First-principles data

DD-r2SCAN predicts that an osmium-on-aluminum substitution in α-Al2O3 (space group R-3c, rhombohedral) (net spin 3 μB at charge +2 and 2 μB at charge +1) (remark: such barriers missed their lab check, and real ones can be far lower) has a classical hole capture barrier at charge +1 from the configuration coordinate diagram of 1.03 eV and a Marcus activation energy for hole capture by the defect in charge state +1 of 0.95 eV. DFT (PBEsol) gives SrNi2Al9 (space group P6/mmm, hexagonal) (r2SCAN structure) a v_F (Fermi-surface average) of 6.57 ×10⁵ m/s.